Relaxed structures from a DFT study of Si at the coincidence interface of Mo(110) with two sheets of graphene

They can include metastable forms and reference structures, such as a clean host or a free molecule. Learned potentials proposed many of the starting structures, and made any amorphous part.

A slab (C88Mo96Si), relaxed in r2SCAN+rVV10 with the first 60 atoms held:
185
Lattice="1.8149 10.2666 0 -9.9819 5.1333 0 0 0 30.06" pbc="T T F"
C -5.473 10.73 9.573
C -4.086 11.024 9.614
C -4.894 8.398 9.722
C -5.863 9.403 9.737
C -6.438 11.729 9.739
C -3.52 8.694 9.757
C -3.122 10.023 9.778
C -3.699 12.345 9.825
C -6.036 13.057 9.795
C -4.665 13.352 9.801
C -5.284 7.086 10
C -2.564 7.698 10.038
C -6.088 4.4 10.061
C -4.325 6.07 10.112
C -2.96 6.374 10.145
C -7.204 9.109 10.107
C -1.772 10.313 10.148
C -7.791 11.437 10.077
C -6.99 14.052 10.092
C -4.173 2.376 10.19
C -4.732 4.732 10.185
C -8.411 5.111 10.191
C -7.046 5.419 10.156
C -6.639 6.76 10.165
C 1.209 7.289 10.248
C -1.184 7.99 10.241
C -8.188 10.099 10.226
C -3.769 3.719 10.337
C -2.386 4.034 10.342
C 0.403 4.657 10.347
C -1.989 5.363 10.343
C -0.193 6.996 10.321
C -8.987 7.451 10.337
C -7.604 7.77 10.289
C -0.783 9.33 10.274
C -1.373 11.651 10.318
C -8.371 13.76 10.276
C -1.795 1.696 10.385
C 0.005 3.324 10.447
C -0.593 5.658 10.414
C -9.383 6.122 10.379
C 0.618 9.624 10.358
C -0.797 0.695 10.466
C -1.396 3.029 10.454
Mo -7.962 4.524 12.526
Mo -5.227 4.489 12.514
Mo -3.43 7.044 12.519
Mo -6.158 7.075 12.505
Mo -7.042 9.609 12.515
Mo -7.939 12.18 12.54
Mo -2.529 12.222 12.537
Mo -1.604 1.899 12.626
Mo -2.489 4.467 12.597
Mo 0.206 4.518 12.61
Mo -8.897 7.095 12.6
Mo -0.707 7.073 12.592
Mo -4.327 9.641 12.594
Mo -1.64 9.649 12.56
Mo 1.114 9.608 12.603
Mo -5.235 12.199 12.588
Si -1.511 3.191 4.901
C -5.33 10.558 6.448
C -4.354 9.551 6.495
C -2.978 9.857 6.522
C -6.703 10.25 6.532
C -2.572 11.188 6.544
C -4.922 11.894 6.487
C -4.755 8.226 6.645
C -2.002 8.855 6.626
C -7.678 11.258 6.58
C -3.554 12.199 6.56
C -7.275 12.59 6.614
C -5.903 12.898 6.604
C -2.622 2.571 6.702
C 0.935 5.819 6.687
C -0.051 6.825 6.719
C -2.407 7.529 6.721
C 0.351 8.149 6.728
C -7.103 8.925 6.694
C -0.63 9.159 6.711
C -1.205 11.483 6.666
C -8.253 13.586 6.745
C -4.973 3.259 6.766
C -7.321 3.952 6.785
C -0.845 4.195 6.815
C -5.952 4.262 6.847
C 0.543 4.494 6.781
C -1.429 6.524 6.786
C -3.779 7.228 6.767
C -6.126 7.921 6.752
C -8.47 8.619 6.842
C -0.229 10.486 6.78
C -1.224 2.838 6.899
C -3.618 3.576 6.867
C -8.295 4.95 6.92
C -1.838 5.202 6.866
C -5.553 5.59 6.924
C -4.181 5.904 6.923
C -6.524 6.598 6.907
C -7.854 14.909 6.895
C -0.663 0.509 6.958
C -0.247 1.828 7.018
C -3.217 4.901 6.969
C -7.892 6.282 6.983
C -8.863 7.286 7.007
Mo -6.163 3.215 14.708
Mo -3.447 3.212 14.74
Mo -7.05 5.778 14.701
Mo -4.333 5.789 14.697
Mo -2.513 8.336 14.733
Mo 0.204 8.344 14.741
Mo -7.935 8.355 14.732
Mo -5.223 8.353 14.702
Mo -8.848 10.924 14.734
Mo -6.142 10.929 14.714
Mo -3.435 10.903 14.724
Mo -0.723 10.904 14.747
Mo -7.059 13.487 14.734
Mo -0.7 3.216 14.78
Mo -9.771 5.78 14.768
Mo -1.61 5.783 14.76
Mo -1.616 1.932 16.972
Mo -7.956 4.495 16.957
Mo -5.245 4.502 16.955
Mo -2.526 4.503 16.963
Mo 0.214 4.498 16.97
Mo -8.859 7.061 16.963
Mo -6.141 7.063 16.954
Mo -3.431 7.069 16.955
Mo -0.698 7.061 16.969
Mo -7.048 9.631 16.96
Mo -4.335 9.632 16.953
Mo -1.614 9.629 16.967
Mo 1.109 9.633 16.971
Mo -7.957 12.201 16.964
Mo -5.238 12.198 16.954
Mo -2.525 12.2 16.964
Mo -6.149 3.218 19.192
Mo -3.429 3.216 19.193
Mo -0.702 3.215 19.19
Mo -9.775 5.782 19.191
Mo -7.053 5.782 19.192
Mo -4.333 5.782 19.191
Mo -1.611 5.782 19.19
Mo -7.957 8.348 19.193
Mo -5.238 8.347 19.191
Mo -2.519 8.349 19.189
Mo 0.205 8.348 19.196
Mo -8.866 10.914 19.196
Mo -6.144 10.914 19.19
Mo -3.428 10.916 19.191
Mo -0.706 10.916 19.197
Mo -7.052 13.481 19.19
Mo -1.61 1.931 21.426
Mo -7.961 4.5 21.426
Mo -5.241 4.499 21.426
Mo -2.517 4.497 21.426
Mo 0.205 4.499 21.426
Mo -8.869 7.066 21.427
Mo -6.146 7.065 21.425
Mo -3.425 7.063 21.425
Mo -0.703 7.066 21.427
Mo -7.053 9.63 21.425
Mo -4.331 9.631 21.425
Mo -1.61 9.633 21.427
Mo 1.113 9.631 21.428
Mo -7.961 12.197 21.427
Mo -5.24 12.199 21.425
Mo -2.519 12.2 21.426
Mo -6.148 3.216 23.556
Mo -3.425 3.216 23.554
Mo -0.702 3.215 23.555
Mo -9.777 5.782 23.555
Mo -7.055 5.78 23.555
Mo -4.331 5.783 23.555
Mo -1.61 5.782 23.554
Mo -7.961 8.347 23.554
Mo -5.239 8.348 23.556
Mo -2.519 8.35 23.555
Mo 0.205 8.348 23.555
Mo -8.869 10.914 23.553
Mo -6.145 10.915 23.555
Mo -3.426 10.916 23.555
Mo -0.703 10.916 23.554
Mo -7.053 13.481 23.556

A slab (C88Mo96Si, net moment 1.6 μB), relaxed in r2SCAN+rVV10 with the first 60 atoms held:
185
Lattice="1.8149 10.2666 0 -9.9819 5.1333 0 0 0 30.06" pbc="T T F"
C -5.473 10.73 9.573
C -4.086 11.024 9.614
C -4.894 8.398 9.722
C -5.863 9.403 9.737
C -6.438 11.729 9.739
C -3.52 8.694 9.757
C -3.122 10.023 9.778
C -3.699 12.345 9.825
C -6.036 13.057 9.795
C -4.665 13.352 9.801
C -5.284 7.086 10
C -2.564 7.698 10.038
C -6.088 4.4 10.061
C -4.325 6.07 10.112
C -2.96 6.374 10.145
C -7.204 9.109 10.107
C -1.772 10.313 10.148
C -7.791 11.437 10.077
C -6.99 14.052 10.092
C -4.173 2.376 10.19
C -4.732 4.732 10.185
C -8.411 5.111 10.191
C -7.046 5.419 10.156
C -6.639 6.76 10.165
C 1.209 7.289 10.248
C -1.184 7.99 10.241
C -8.188 10.099 10.226
C -3.769 3.719 10.337
C -2.386 4.034 10.342
C 0.403 4.657 10.347
C -1.989 5.363 10.343
C -0.193 6.996 10.321
C -8.987 7.451 10.337
C -7.604 7.77 10.289
C -0.783 9.33 10.274
C -1.373 11.651 10.318
C -8.371 13.76 10.276
C -1.795 1.696 10.385
C 0.005 3.324 10.447
C -0.593 5.658 10.414
C -9.383 6.122 10.379
C 0.618 9.624 10.358
C -0.797 0.695 10.466
C -1.396 3.029 10.454
Mo -7.962 4.524 12.526
Mo -5.227 4.489 12.514
Mo -3.43 7.044 12.519
Mo -6.158 7.075 12.505
Mo -7.042 9.609 12.515
Mo -7.939 12.18 12.54
Mo -2.529 12.222 12.537
Mo -1.604 1.899 12.626
Mo -2.489 4.467 12.597
Mo 0.206 4.518 12.61
Mo -8.897 7.095 12.6
Mo -0.707 7.073 12.592
Mo -4.327 9.641 12.594
Mo -1.64 9.649 12.56
Mo 1.114 9.608 12.603
Mo -5.235 12.199 12.588
Si -4.386 10.263 4.283
C -4.196 10.986 6.336
C -4.616 9.618 6.358
C -3.62 8.619 6.548
C -6.567 11.675 6.541
C -5.197 11.99 6.478
C -2.252 8.934 6.618
C -6 9.328 6.555
C -6.971 10.337 6.603
C -1.847 10.271 6.647
C -2.817 11.28 6.565
C -4.79 13.305 6.647
C 1.071 7.234 6.747
C -4.027 7.304 6.721
C -1.28 7.933 6.745
C -7.539 12.676 6.666
C -4.245 2.332 6.752
C -5.228 3.34 6.751
C -7.581 4.043 6.771
C 0.67 5.907 6.83
C -1.68 6.605 6.847
C -5.404 7.002 6.779
C -6.387 8.01 6.754
C 0.094 8.24 6.767
C 0.495 9.569 6.82
C -8.33 10.035 6.804
C -0.486 10.574 6.82
C -7.138 14.005 6.758
C -2.879 2.636 6.934
C -4.828 4.663 6.869
C -3.455 4.972 6.936
C -7.179 5.368 6.886
C -0.7 5.602 6.93
C -5.805 5.677 6.864
C -3.052 6.3 6.857
C -7.753 7.705 6.919
C -8.731 8.709 6.947
C -8.115 15.007 6.874
C -1.899 1.634 6.952
C -0.526 1.939 7.037
C -0.121 3.269 7.046
C -2.477 3.967 7.004
C -1.103 4.274 7.028
C -9.528 6.067 6.987
C -8.155 6.374 6.967
Mo -6.164 3.215 14.708
Mo -3.447 3.212 14.74
Mo -7.05 5.778 14.701
Mo -4.333 5.789 14.698
Mo -2.513 8.336 14.733
Mo 0.204 8.344 14.741
Mo -7.935 8.356 14.732
Mo -5.224 8.352 14.702
Mo -8.848 10.924 14.735
Mo -6.142 10.929 14.714
Mo -3.435 10.903 14.724
Mo -0.723 10.903 14.747
Mo -7.06 13.487 14.734
Mo -0.7 3.216 14.78
Mo -9.772 5.779 14.768
Mo -1.611 5.782 14.761
Mo -1.616 1.932 16.972
Mo -7.956 4.495 16.957
Mo -5.246 4.502 16.955
Mo -2.526 4.503 16.963
Mo 0.214 4.497 16.97
Mo -8.859 7.061 16.963
Mo -6.141 7.063 16.954
Mo -3.431 7.068 16.955
Mo -0.698 7.061 16.969
Mo -7.048 9.631 16.96
Mo -4.335 9.632 16.953
Mo -1.615 9.628 16.967
Mo 1.109 9.633 16.971
Mo -7.958 12.2 16.964
Mo -5.238 12.198 16.955
Mo -2.525 12.2 16.964
Mo -6.149 3.217 19.192
Mo -3.429 3.216 19.193
Mo -0.702 3.215 19.19
Mo -9.775 5.781 19.191
Mo -7.053 5.782 19.192
Mo -4.333 5.781 19.191
Mo -1.611 5.781 19.19
Mo -7.957 8.348 19.193
Mo -5.238 8.346 19.191
Mo -2.52 8.349 19.189
Mo 0.205 8.348 19.196
Mo -8.866 10.914 19.197
Mo -6.144 10.914 19.19
Mo -3.428 10.916 19.191
Mo -0.706 10.915 19.198
Mo -7.053 13.481 19.19
Mo -1.61 1.931 21.426
Mo -7.962 4.5 21.426
Mo -5.241 4.498 21.426
Mo -2.518 4.497 21.426
Mo 0.205 4.499 21.426
Mo -8.869 7.066 21.427
Mo -6.146 7.065 21.425
Mo -3.425 7.063 21.426
Mo -0.703 7.066 21.428
Mo -7.053 9.629 21.426
Mo -4.331 9.631 21.425
Mo -1.611 9.632 21.427
Mo 1.113 9.63 21.428
Mo -7.961 12.197 21.427
Mo -5.24 12.199 21.425
Mo -2.519 12.2 21.426
Mo -6.148 3.216 23.556
Mo -3.425 3.216 23.554
Mo -0.702 3.215 23.555
Mo -9.777 5.782 23.555
Mo -7.055 5.78 23.555
Mo -4.331 5.783 23.555
Mo -1.61 5.781 23.554
Mo -7.961 8.347 23.554
Mo -5.239 8.348 23.556
Mo -2.519 8.349 23.555
Mo 0.205 8.348 23.555
Mo -8.869 10.913 23.554
Mo -6.145 10.914 23.555
Mo -3.426 10.915 23.555
Mo -0.703 10.916 23.554
Mo -7.053 13.48 23.556

A slab (C88Mo96), relaxed in r2SCAN+rVV10 with the first 60 atoms held:
184
Lattice="1.8149 10.2666 0 -9.9819 5.1333 0 0 0 30.06" pbc="T T F"
C -5.473 10.73 9.573
C -4.086 11.024 9.614
C -4.894 8.398 9.722
C -5.863 9.403 9.737
C -6.438 11.729 9.739
C -3.52 8.694 9.757
C -3.122 10.023 9.778
C -3.699 12.345 9.825
C -6.036 13.057 9.795
C -4.665 13.352 9.801
C -5.284 7.086 10
C -2.564 7.698 10.038
C -6.088 4.4 10.061
C -4.325 6.07 10.112
C -2.96 6.374 10.145
C -7.204 9.109 10.107
C -1.772 10.313 10.148
C -7.791 11.437 10.077
C -6.99 14.052 10.092
C -4.173 2.376 10.19
C -4.732 4.732 10.185
C -8.411 5.111 10.191
C -7.046 5.419 10.156
C -6.639 6.76 10.165
C 1.209 7.289 10.248
C -1.184 7.99 10.241
C -8.188 10.099 10.226
C -3.769 3.719 10.337
C -2.386 4.034 10.342
C 0.403 4.657 10.347
C -1.989 5.363 10.343
C -0.193 6.996 10.321
C -8.987 7.451 10.337
C -7.604 7.77 10.289
C -0.783 9.33 10.274
C -1.373 11.651 10.318
C -8.371 13.76 10.276
C -1.795 1.696 10.385
C 0.005 3.324 10.447
C -0.593 5.658 10.414
C -9.383 6.122 10.379
C 0.618 9.624 10.358
C -0.797 0.695 10.466
C -1.396 3.029 10.454
Mo -7.962 4.524 12.526
Mo -5.227 4.489 12.514
Mo -3.43 7.044 12.519
Mo -6.158 7.075 12.505
Mo -7.042 9.609 12.515
Mo -7.939 12.18 12.54
Mo -2.529 12.222 12.537
Mo -1.604 1.899 12.626
Mo -2.489 4.467 12.597
Mo 0.206 4.518 12.61
Mo -8.897 7.095 12.6
Mo -0.707 7.073 12.592
Mo -4.327 9.641 12.594
Mo -1.64 9.649 12.56
Mo 1.114 9.608 12.603
Mo -5.235 12.199 12.588
C -4.576 9.493 6.508
C -4.172 10.825 6.479
C -6.528 11.523 6.525
C -5.153 11.832 6.497
C -3.597 8.488 6.591
C -2.223 8.795 6.615
C -5.95 9.187 6.591
C -1.82 10.125 6.63
C -6.93 10.194 6.597
C -2.799 11.132 6.58
C -7.505 12.53 6.61
C -4.751 13.158 6.616
C -4.215 2.189 6.721
C -5.195 3.195 6.725
C -7.545 3.896 6.713
C 1.105 7.089 6.688
C -3.997 7.163 6.725
C -1.246 7.789 6.707
C -6.348 7.865 6.748
C 0.127 8.096 6.707
C -7.103 13.858 6.692
C -4.794 4.521 6.84
C -7.144 5.221 6.836
C -5.771 5.529 6.839
C 0.705 5.762 6.782
C -3.021 6.159 6.834
C -1.647 6.463 6.814
C -5.37 6.858 6.78
C 0.529 9.424 6.752
C -8.297 9.89 6.768
C -0.451 10.43 6.763
C -8.08 14.862 6.802
C -1.866 1.488 6.893
C -2.847 2.494 6.883
C -3.422 4.83 6.903
C -0.667 5.458 6.887
C -9.494 5.921 6.922
C -8.12 6.228 6.912
C -7.717 7.558 6.881
C -8.696 8.565 6.907
C -0.492 1.793 6.978
C -0.088 3.124 6.997
C -2.445 3.823 6.959
C -1.069 4.131 6.982
Mo -6.164 3.215 14.707
Mo -3.447 3.212 14.74
Mo -7.05 5.778 14.701
Mo -4.333 5.789 14.698
Mo -2.513 8.336 14.732
Mo 0.204 8.344 14.741
Mo -7.935 8.356 14.732
Mo -5.224 8.352 14.702
Mo -8.848 10.924 14.735
Mo -6.143 10.928 14.714
Mo -3.435 10.903 14.724
Mo -0.724 10.903 14.747
Mo -7.06 13.487 14.734
Mo -0.7 3.216 14.78
Mo -9.772 5.779 14.768
Mo -1.611 5.782 14.76
Mo -1.616 1.932 16.972
Mo -7.956 4.495 16.957
Mo -5.246 4.502 16.955
Mo -2.527 4.503 16.963
Mo 0.213 4.497 16.969
Mo -8.859 7.061 16.963
Mo -6.142 7.063 16.954
Mo -3.431 7.068 16.955
Mo -0.698 7.061 16.969
Mo -7.048 9.631 16.96
Mo -4.335 9.632 16.953
Mo -1.615 9.628 16.966
Mo 1.109 9.633 16.971
Mo -7.958 12.2 16.964
Mo -5.238 12.198 16.954
Mo -2.525 12.2 16.964
Mo -6.149 3.217 19.192
Mo -3.429 3.216 19.193
Mo -0.702 3.215 19.19
Mo -9.776 5.781 19.191
Mo -7.054 5.782 19.191
Mo -4.333 5.781 19.191
Mo -1.611 5.781 19.19
Mo -7.958 8.348 19.193
Mo -5.238 8.346 19.191
Mo -2.52 8.348 19.189
Mo 0.205 8.348 19.196
Mo -8.866 10.914 19.196
Mo -6.144 10.914 19.19
Mo -3.429 10.915 19.191
Mo -0.706 10.915 19.197
Mo -7.053 13.48 19.19
Mo -1.61 1.931 21.426
Mo -7.962 4.5 21.426
Mo -5.241 4.498 21.425
Mo -2.518 4.497 21.426
Mo 0.205 4.499 21.425
Mo -8.869 7.066 21.426
Mo -6.146 7.064 21.425
Mo -3.425 7.063 21.425
Mo -0.703 7.065 21.427
Mo -7.053 9.629 21.425
Mo -4.332 9.631 21.424
Mo -1.611 9.632 21.427
Mo 1.113 9.63 21.427
Mo -7.961 12.197 21.427
Mo -5.241 12.199 21.425
Mo -2.519 12.2 21.426
Mo -6.148 3.215 23.556
Mo -3.425 3.216 23.554
Mo -0.703 3.214 23.555
Mo -9.778 5.781 23.554
Mo -7.056 5.78 23.555
Mo -4.331 5.783 23.555
Mo -1.61 5.781 23.554
Mo -7.962 8.347 23.553
Mo -5.239 8.347 23.555
Mo -2.519 8.349 23.555
Mo 0.205 8.348 23.554
Mo -8.869 10.913 23.553
Mo -6.146 10.914 23.554
Mo -3.427 10.915 23.554
Mo -0.704 10.916 23.553
Mo -7.053 13.48 23.555
